Simulation summary

r2SCAN on r2SCAN+rVV10 geometries run on Cl–Si(100)(2×1) with one Si–Cl bond per dimer atom, reacted N2O (split into N2 (with no bond to the surface) and O (on Si)), surface coverage 0.85 nm⁻² (remark: other products may be lower) finished: adsorption-induced vacuum level shift ΔE_vac (relative to the surface without adsorbate) = -0.01 eV
r2SCAN+rVV10 run on surface-hydroxylated α-Al2O3(0001) with bridge-bonded OH at an areal density of 15.3 nm⁻², gain peak (mostly the Si-H stretch of SiH2 bonded to Cl and O) in the infrared difference spectrum (after less before, reacting groups only, field normal to the surface, 20 cm-1 line width) of the step O-H* + SiH2Cl2 → O-SiH2Cl* + HCl, 1.4 nm² per periodic cell (remark: such values missed their lab check in r2SCAN+rVV10; the product may have lower forms) finished: harmonic frequency = 2243 1/cm
PBEsol run on Al3Ni in Pnma, orthorhombic, random distribution of Ni on the Al sublattice, c = 6.2/100 per lattice site, or 8% relative to Al sites only (remark: the lattice partly rebuilt itself on relaxing; a cell changed shape, which a film might not allow) finished: typical dNN(Ni–Ni) = 2.61 Å, typical nearest-neighbor distance from Ni to Al = 2.38 Å, typical dNN(Al–Al) = 2.68 Å
r2SCAN run on amorphous InGaZnO4 generated with a cooling rate of 270 K/ps, O atom (bonded to 2 In and 2 Zn; 3.16 Å from the defect) at an O vacancy holding one H (charge +1; as H on metal; the missing O was bonded to 1 In, 1 Ga and 1 Zn; nearest metals Ga at 2.0 Å, In at 2.1 Å, Zn at 2.7 Å, In at 3.1 Å and Ga at 3.4 Å) (remark: such values missed their lab check; a learned potential made the glass; the sign means little, as η is near 1) finished: nuclear quadrupole coupling constant C_Q of ¹⁷O = 2.18 MHz, EFG asymmetry parameter η = 0.94
transition-state theory on HSE06-D3(BJ)//r2SCAN+rVV10 run on amorphous SiO2 surface bearing 4.1 OH groups per nm², bis(cyclopentadienyl)dimethylhafnium adsorbed on a full inhibitor layer of acetic acid (bound by AcOH + OH* → C2H3O2* + H2O; 3.4 per nm²), less one molecule per cell,, at a gas pressure of 10 Pa, in a 1.45 nm² simulation cell (remark: not checked against measurements; one patch of a glass that a learned potential made; the slab has a lower form; with estimated vibrations) finished: common logarithm of the fraction of sites occupied by the intact molecule at equilibrium at 250 °C, disregarding reactions = -6.6
LDA run on perovskite phase of LaScO3, (001)-oriented film under +2% biaxial strain, space group P21/m, pseudocubic axes with a ≤ b, single domain, 0 K, constant strain (remark: not checked against measurements) finished: secant permittivity along the film normal between ±1 MV/cm = 28.1, electric-field-induced polarisation normal to the film plane at 1 MV/cm = 2.40 μC cm⁻², electrostatic energy density stored at 1 MV/cm along the film normal = 1.20 J/cm³
optB88-vdW//r2SCAN+rVV10 run on (2×1)-O/Mo(110) with 1/2 ML of O at 3-fold sites, reaction H2 → H* + H* (on the surface's metal atoms), in-plane cell area 1.12 nm² (remark: r2SCAN+rVV10 missed its lab check on barriers) finished: reaction barrier from the adsorbed state = 0.07 eV, saddle-point energy relative to the isolated reactants = 0.09 eV
LAK ΔSCF on r2SCAN geometries run on amorphous In-Ga-Zn oxide (In:Ga:Zn = 3:2:1), Zn atom (neighbours O at 1.94, 2.02, 2.02 and 2.03 Å; nearest metal In at 3.08 Å), defect-free, quenched sample 1 (remark: not checked against measurements; a learned potential made the glass) finished: Zn 2p core-level shift (CLS) from the mean Zn binding energy in the pristine film = 0.04 eV
rev-vdW-DF2 run on formation of MoNCl3* and HCl* from MoNCl4* and H* on the (001) facet of β-Mo2N terminated by both molybdenum and nitrogen (remark: this method puts whole depositions too far uphill) finished: reaction energy relative to isolated adsorbed species, without coadsorbate interactions = 0.86 eV
PW6B95-D3(BJ)//ωB97X-D3(BJ) run on the reactant complex of the gas-phase protolysis WH2Cp2 + HCOOH → WH2(HCOO)Cp + CpH, singlet (remark: not checked against measurements) finished: enthalpy relative to the separated reactants at 298 K = -38.7 kJ/mol
rev-vdW-DF2//r2SCAN+rVV10 run on a rearranged form of bare β-Si3N4(0001), after replacing 2 N by 3 O at 4.0 places per nm², 1.50 nm² cell (remark: a rebuilt layer, which a real surface needn't reach) finished: shift of the vacuum level from the unmodified surface, relative to the potential deep in the slab = 0.28 eV
HSE06 run on As dangling bond (back-bonds to one As, one Ga and one In) near Al2O3 on In0.5Ga0.5As(001) with an As-terminated surface, 1.4 Å into the In0.5Ga0.5As from interface 2, the lower As-terminated (001) face of In0.5Ga0.5As against Al2O3, total charge 0, reaction: among the atoms of As• + H2O, a step that breaks O-H and forms As-H (remark: one path at one site in one model; a more direct path may be much lower; the reactants have a lower arrangement; not checked against measurements) finished: Ea,fwd = 0.25 eV
optB88-vdW//rev-vdW-DF2 run on the reaction BBB* → B2* + B* on Rh(211) (remark: not checked against measurements; the surface itself rearranges) finished: reaction energy relative to isolated adsorbed species, without coadsorbate interactions = -0.25 eV
HSE06 on r2SCAN geometries run on amorphous In-Ga-Zn oxide (In:Ga:Zn = 1:1:2), Zn atom (bonded to 4 O; 3.95 Å from the defect) at an O vacancy (charge 0; the missing O was bonded to 3 In and 1 Zn; nearest metals In at 1.8 Å, Zn at 1.8 Å, In at 2.2 Å, In at 2.9 Å and Zn at 3.7 Å) (remark: such values missed their lab check; a learned potential made the glass) finished: C_Q (e²qQ/h) of ⁶⁷Zn = 21.9 MHz
r2SCAN + T-matrix and Boltzmann transport run on wurtzite BeO in P63mc, Ge on Be's site, neutral, averaged over directions (remark: this method missed its lab check) finished: defect concentration for a 10% reduction in lattice thermal conductivity at room temperature = 3.8e+18 cm⁻³, defect concentration for a 50% reduction in lattice thermal conductivity at room temperature = 4.6e+19 cm⁻³
B2GP-PLYP-D3(BJ)//ωB97X-D3(BJ) run on gaseous SnCl, name: tin monochloride (remark: not checked against measurements) finished: vertical ionization energy = 7.19 eV, AIE = 7.13 eV, VEA = 1.16 eV, adiabatic electron affinity Eea = 1.30 eV, vertical photodetachment energy of the anion = 1.39 eV
ωB97X-D3(BJ) run on gaseous Ti(MeCp)Cl3⁺, doublet, cation of: trichloro(methylcyclopentadienyl)titanium finished: lowest Hirshfeld spin population among the chlorine atoms = 0.01, max. Hirshfeld spin on any one Cl atom = 0.11
PBEsol run on HfO2 in the orthorhombic Pbcn structure with 12.5% Fe on the cation sublattice and 3.12% charge-compensating vacancies on the O sublattice, 0 GPa, Hf28Fe4O62 quasirandom supercell, single configuration (remark: not checked against measurements) finished: energy relative to the polar o-phase (Pca2_1) = 47.7 meV per formula unit
RPBE//r2SCAN+rVV10 run on bare W(110), inhibitor layer of octylphosphonic acid (bound by OctPO3H2 → PC8H18O3* + ½ H2), 1.48 nm² cell (remark: r2SCAN+rVV10 missed its lab check on layers' densities and losses; its electronic state is in doubt) finished: reaction energy per molecule for raising the grafting density from 4.7 to 5.4 nm⁻² = 1.75 eV, reaction energy per molecule for raising the grafting density from 5.4 to 6.1 nm⁻² = 5.82 eV
RPBE on r2SCAN geometries run on Ag (elemental silver) in Fm-3m, cubic, Ca_Ag at the unstable stacking fault along the 1/6[11-2] slip path on (111) (remark: not checked against measurements) finished: segregation energy at the site closest to the fault plane (negative = bound) = -0.078 eV
PBEsol run on YCoAl2 in Cmcm, orthorhombic, geometry optimized at the r²SCAN level, axis convention a < c < b finished: specific Sharvin conductance, (001) plane = 0.578 ×10¹⁵ S/m², specific Sharvin conductance, (100) plane = 0.632 ×10¹⁵ S/m², specific Sharvin conductance, (010) plane = 0.430 ×10¹⁵ S/m², specific Sharvin conductance, (110) plane = 0.621 ×10¹⁵ S/m², specific Sharvin conductance, (101) plane = 0.627 ×10¹⁵ S/m², specific Sharvin conductance, (011) plane = 0.559 ×10¹⁵ S/m²
r2SCAN+rVV10 run on Se vacancy with added F near the interface of amorphous HfO2 on monolayer WSe2, defect depth 1.6 Å from interface 1, host monolayer WSe2 (remark: one site in one model; shallow levels aren't counted; includes a wider rearrangement of the stack; its depth differs with its charge) finished: stable defect charge at EF = EV of 1L-WSe2 = 1 e, lowest-energy charge state when the Fermi level is at the conduction band edge of the WSe2 monolayer = -1 e
r2SCAN+rVV10 run on adsorbate-free Ir(111), O atom (in O2; bonded to O, and to 2 Ir of the surface) of reacted O3 (split into O2 (on Ir) and O (on Ir)), surface coverage 0.98 nm⁻² (remark: other products may be lower) finished: bond length d(O-O) = 1.44 Å, shortest O–Ir bond length to the surface = 2.12 Å, longest adsorbate–surface O–Ir bond = 2.13 Å, vertical distance above the highest heavy atom of the adsorbate-free surface = 1.7 Å
PBE0-D3(BJ)//ωB97X-D3(BJ) run on gaseous AlF(NH2), name: amidofluoroaluminium (remark: not checked against measurements) finished: vertical ionization energy = 8.67 eV, AIE = 7.69 eV, VEA = 1.08 eV, adiabatic electron affinity Eea = 1.35 eV, vertical photodetachment energy of the anion = 1.64 eV
transition-state theory on optB88-vdW//r2SCAN+rVV10 run on clean ruthenium (0001) surface, reaction Ru(tmm)(CO)3 → C7H5O3Ru* + H* (by C-H scission; Ru(tmm)(CO)3 = tricarbonyl(trimethylenemethane)ruthenium) at a full inhibitor layer of butylphosphonic acid (bound by BuPO3H2 → PC4H10O3* + ½ H2; 5.7 per nm²), at a gas pressure of 10 Pa, in a 1.57 nm² simulation cell (remark: not checked against measurements; a surface atom is drawn up, over an unknown barrier; from a constrained structure, not a true saddle; its electronic state is in doubt; the final products' energy is unknown; the reference layer relaxed to a lower form; with estimated vibrations) finished: log10(net TOF / s⁻¹) at 150 °C, without competing reactions = -89.8, log10(net TOF / s⁻¹) at 250 °C, without competing reactions = -72.9, log10(net TOF / s⁻¹) at 350 °C, without competing reactions = -61.4
rev-vdW-DF2//r2SCAN+rVV10 run on restructured clean β-Ga2O3(010) after O-to-F exchange of 2.9 O nm⁻² at 2 F per O removed, reaction O(surface) + 2 HF(g) → 2 F(surface) + H2O(g), 1.37 nm² slab cell (remark: not checked against measurements; a rebuilt layer, which a real surface needn't reach) finished: average reaction energy from zero to this coverage = -1.87 eV, avg. reaction energy, initial coverage 0.7 nm⁻², final coverage as stated = -1.82 eV
HSE06 ΔSCF run on amorphous SiO2 on amorphous InGaZnO4 (model 2), In atom (bonded to 5 O at 2.08 to 2.33 Å; 3.6 Å into the amorphous InGaZnO4 from the interface) in a stack (remark: atoms' shifts narrowly missed their lab check; one small model of the interface) finished: In 3d CLS vs. mean BE inside a-InGaZnO4 = 0.25 eV
scalar-relativistic r2SCAN run on rubidium–strontium neutral-atom pair in isolation, lowest state identified, spin-unrestricted SCF (remark: spin-contaminated, so the true ground state's may differ) finished: net number of unpaired electrons at 1.3 Å = 1
transition-state theory on rev-vdW-DF2//r2SCAN+rVV10 run on amorphous HfO2 surface bearing 6.7 OH groups per nm², reaction O-H* + EtI → O-C2H5* + HI (EtI = iodoethane), at a gas pressure of 10 Pa, in a 1.19 nm² simulation cell (remark: this method missed its lab check on sticking probabilities; one patch of a glass that a learned potential made; the saddle may be that of another motion) finished: kB T² d ln k/dT for the reaction from the adsorbed state at 250 °C = 1.11 eV, lg(k/s⁻¹) for the reaction starting from the adsorbed state, 250 °C = 1.3, log10 of the backward rate constant (s⁻¹) at 250 °C = 6.3, log10 of the reaction probability at 250 °C = -9.1
HSE06 run on C (carbon) in Fd-3m, cubic, vacancy, most stable geometry for each charge state (remark: the spin is unsure) finished: relaxation volume ΔV_rel of the 0 charge state = 0.8 Å3, minimum dE_f/dε over defect orientations for biaxial tensile strain in the (001) plane, charge state 0 = -116 meV/%, (dE_f/dε_∥)_max over orientations, (001) biaxial strain, tension positive, q = 0 = -4 meV/%, lowest slope of formation energy vs. tensile strain among defect orientations, uniaxial stress along [110], charge 0 = -57 meV/%, dE_f/dε for uniaxial stress ∥ [110] (ε > 0 in tension, q = 0, max. over orientations) = -2 meV/%
RPBE//rev-vdW-DF2 run on splitting of chemisorbed AlI4 into adsorbed AlI3 and an iodine adatom on Al-terminated θ-CuAl2(001) (remark: an adsorbate has partly split) finished: transition-state energy relative to the adsorbed reactant = 0.08 eV
PBE0-D3(BJ)//ωB97X-D3(BJ) run on the gas-phase reaction Si(CH3)3(N(CH3)2) + Si(OH)(CH3)(OSiH3)2 → Si(CH3)(OSiH3)2(OSi(CH3)3) + HN(CH3)2, second reactant: a molecular model of a silanol beside a methyl; surface modeled: a low-k organosilicate (remark: not checked against measurements; part of the path wasn't followed, so the barrier may be higher) finished: activation enthalpy ΔH‡ at 298 K for the singlet pathway from isolated reactants = 23.4 kJ/mol